First-principles data

Within DFT-r2SCAN, a stack of SiO2 on Si3N4 (interface 1) (remark: one small model of the interface; the same calculation in HSE06 missed its lab check) is found to have a VB offset (positive when the VBM of a-Si3N4 lies above that of a-SiO2) of 2.19 eV and an electron barrier height from the amorphous Si3N4 CBM to the amorphous SiO2 CBM of 0.62 eV.
Cr interstitial inside the layer of free-standing monolayer 2H-MoSe2 was studied in DFT-HSE06 (remark: the same atoms are lower as another defect; such sites, shapes and spins missed their lab check), where its net spin polarization N_↑ − N_↓ in the +2 charge state equals 0.0 Bohr magnetons, its nearest-neighbor distance of the Cr atom (to Mo) in the +2 charge state equals 2.31 Å, its Bader charge of the Cr atom in charge state +2 equals 0.77 e, its net spin polarization N_↑ − N_↓ in the +1 charge state equals 1 Bohr magnetons, its nearest-neighbor distance of the Cr atom (to Mo) in the +1 charge state equals 2.31 Å and its Bader charge of the Cr atom in charge state +1 equals 0.80 e.
A pair made of a H interstitial and F incorporated on the O sublattice in o-HfO2 in Pca21, #29 (charge 0, at a 3-fold site of O, C1 symmetry, local vibrational mode: the 2nd highest of 3) was studied in DFT-r2SCAN, where its ω_harm equals 1250 cm^-1 and its wavenumber ν̃ in the harmonic approximation for ²H on the defect's H site equals 911 cm^-1.
a neutral Xe atom interacting with a neutral Bi atom in vacuum (lowest potential curve found, separated-atom asymptote set to zero) was studied in scalar-relativistic LDA (remark: not checked against measurements; lacks spin-orbit coupling, which matters here), where its interatomic potential at 2 Å equals 9.998 eV, its interatomic potential at 2.2 Å equals 4.821 eV, its interatomic potential at 2.4 Å equals 2.325 eV, its interatomic potential at 2.6 Å equals 1.206 eV, its interatomic potential at 2.8 Å equals 0.779 eV and its interatomic potential at 3 Å equals 0.455 eV.